DFT results

Formula & Space group & System & Functional & Relaxation volume (charge -1, Fermi level at the valence band top) [Å³] & Relaxation volume (charge -1, Fermi level at the conduction band bottom) [Å³] & Slope of the formation energy with tensile biaxial strain in the (001) plane (charge -1, Fermi level at the valence band top) [meV/%] & Slope of the formation energy with tensile strain under uniaxial stress along [110] (charge -1, Fermi level at the valence band top, minimum over orientations) [meV/%] & Slope of the formation energy with tensile strain under uniaxial stress along [110] (charge -1, Fermi level at the valence band top, maximum over orientations) [meV/%] \\
\hline
C & Fd-3m & Os on C's site, in its lowest form at each charge & r2SCAN & 14.7 & 13.9 & -741 & -382 & -349 \\